Calculated properties

## orthorhombic Pt5Zn2Al (100) in No. 55, 8.1 Å film
r2SCAN+SOC results
workfunction: 4.88 eV